DFT results

crystal & symmetry & system & theory & result \\
\hline
ScCuSe$_{2}$ & P-42$_{1}$m, no. 113 & - & hybrid DFT (HSE06) & lowest optical phonon at the zone centre (negative if imaginary) 69.89 cm⁻¹ \\
MgTe$_{2}$ & Pnnm, no. 58 & - & PET-OMAD-S (machine-learned potential) & lowest optical phonon at the zone centre (negative if imaginary) 14.61 cm⁻¹ \\
Mo$_{3}$Sn & P4/mmm, no. 123 & - & DFT (r2SCAN) & lowest optical phonon at the zone centre (negative if imaginary) -46.56 cm⁻¹ \\
AgBiF$_{4}$ & P4/mmm, no. 123 & - & DFT (r2SCAN) & lowest optical phonon at the zone centre (negative if imaginary) 57.29 cm⁻¹; mean electronic relative permittivity 3.145; long-wavelength refractive index (mean over directions) 1.773; birefringence (extraordinary less ordinary index) -0.055 \\
NaAgHgGeSSe$_{3}$ & P1, no. 1 & biaxially strained by -2% in the (010) plane & DFT (PBEsol) & lowest optical phonon at the zone centre (negative if imaginary) 26.30 cm⁻¹ \\
orthorhombic SiS$_{2}$ & - & under uniaxial strain of -3% in the [100] direction & PET-MAD-S 1.6+D3(BJ) (machine-learned potential) & lowest optical phonon at the zone centre (negative if imaginary) 85.56 cm⁻¹ \\
ThOHBr & R-3m, no. 166 & - & r2SCAN+D4 & lowest optical phonon at the zone centre (negative if imaginary) 56.41 cm⁻¹; mean electronic relative permittivity 4.519; long-wavelength refractive index (mean over directions) 2.126; birefringence (extraordinary less ordinary index) -0.192 \\
VN & I4$_{1}$md, no. 109 & - & PET-OMAD-S (machine-learned potential) & lowest optical phonon at the zone centre (negative if imaginary) 290.0 cm⁻¹ \\